DFT results

CBi2 (P-3) | r²SCAN+rVV10 | ΔEf 0.03 eV per atom
hexagonal Ti2PN (P63/mmc) | r²SCAN+rVV10 | ΔEf -1.62 eV per atom